Calculated properties

r2SCAN+rVV10 predicts that C21H28Cl6O3 in P1 has a C24 of -1.7 GPa, a C25 of 0.2 GPa, a C26 of -0.7 GPa, a C34 of -5.5 GPa, a C35 of 4.5 GPa and a C36 of -3.3 GPa.
r2SCAN+rVV10 gives RbAuBr3 in C2/m a C44 of 7.4 GPa, a C55 of 11.3 GPa, a C66 of 6.5 GPa, a C15 of 2.8 GPa, a C25 of -7.1 GPa and a C35 of 0.0 GPa.
r²SCAN gives BaIrGa4 in Pmma a C44 of 36.7 GPa, a C55 of 18.9 GPa and a C66 of 56.0 GPa.
r2SCAN+rVV10 predicts that TaSe2 in Pm has a C11 of 169 GPa, a C12 of 52.7 GPa, a C13 of 8.2 GPa, a C22 of 172 GPa, a C23 of 8.2 GPa and a C33 of 46.2 GPa.
r²SCAN predicts that ordered Hf0.5Ti0.5N in P6_3/mmc has a C11 of 531 GPa, a C12 of 138 GPa, a C13 of 125 GPa, a C33 of 556 GPa and a C44 of 169 GPa.
r2SCAN+rVV10 predicts that Ca4Pt in Cmce has a C11 of 46.5 GPa, a C12 of 12.3 GPa, a C13 of 16.8 GPa, a C22 of 38.2 GPa, a C23 of 10.7 GPa and a C33 of 43.4 GPa.
r²SCAN gives 2H-LiNbS2 a C11 of 204 GPa, a C12 of 54.9 GPa, a C13 of 35.0 GPa, a C33 of 139 GPa and a C44 of 49.6 GPa.
r²SCAN gives CrRu4Al3 in P4/mmm a C11 of 369 GPa, a C12 of 146 GPa, a C13 of 159 GPa, a C33 of 353 GPa, a C44 of 141 GPa and a C66 of 144 GPa.